Computed values

Q: What does r2SCAN on r2SCAN+rVV10 geometries give for a t-ZrO₂ (110) slab in vacuum (P42/nmc, 6 cation layers) (4 adsorbed H₂O per face per 26 Å² surface unit cell, indices based on a 3.6 × 3.6 × 5.2 Å unit cell) (remark: the same calculation in r2SCAN+rVV10 missed its lab check)?
A: The surface energy (mean of both faces, relative to the crystal and free H2O at 0 K) is -1.04 J/m2 and the energy change from the bare film (per H2O taken up, negative if favorable) is -1.204 eV.